First-principles data

Compound, Symmetry, Case, Theory, "Optimized power factor S²σ for electron doping (directional mean, model calibrated on full matrix elements) [μW/(cm K²)]"
MgSb, Pbca, carriers: electrons, "a model fitted to full electron-phonon transport (PBEsol, on bands fitted to HSE06's)", 25
cubic ordered Hg0.25Cd0.75S, #215, -, "a model fitted to full electron-phonon transport (PBEsol, on bands fitted to HSE06's)", 4.3